Simulation summary

Calculations on Rh5Sn [Cmmm] with HSE06 yield a calculated band gap E_g of 0.00 eV.